Crystal, Space group, Theory, Reciprocal screening length [Å⁻¹]
ZnCd5Hg4Te2S8, C2, a fit to the RPA's screening (on r2SCAN's bands), 1.19
Sc2Te2Se, Imm2, a fit to the RPA's screening (on r2SCAN's bands), 1.21
NbCs4SbS3, R3m, a fit to the RPA's screening (on r2SCAN's bands), 1.13
ordered Mg0.5Zn0.5S, I-42d, a fit to the RPA's screening (on r2SCAN's bands), 1.23
GaBa2SbO6, Fm-3m, a fit to the RPA's screening (on r2SCAN's bands), 1.45
Zn9Mg2GeF24, C2/m, a fit to the RPA's screening (on r2SCAN's bands), 1.42
ordered In0.5Al1.5O3, R3, a fit to the RPA's screening (on r2SCAN's bands), 1.49
GeNF, P-3m1, a fit to the RPA's screening (on r2SCAN's bands), 1.31
SrBAsO5, P31, a fit to the RPA's screening (on r2SCAN's bands), 1.42
ordered Ge0.5Si0.5B3, Imma, a fit to the RPA's screening (on r2SCAN's bands), 1.37
Cd3AsI3, Cmc21, a fit to the RPA's screening (on r2SCAN's bands), 1.12
CsCl-type rubidium fluoride, -, a fit to the RPA's screening (on r2SCAN's bands), 1.43
Ca2Sr2Ba2RbH5S4, I4/mmm, a fit to the RPA's screening (on r2SCAN's bands), 1.21
Ba4O7, I4/mmm, a fit to the RPA's screening (on r2SCAN's bands), 1.37
SiTeS, Cc, a fit to the RPA's screening (on r2SCAN's bands), 1.18
WBaS4, I41/a, a fit to the RPA's screening (on r2SCAN's bands), 1.21